DFT results

compound, space group, functional, remark, theoretical band gap [eV]
LaCdPb, "P63mc, #186", DFT-HSE06, doubtful, 0.00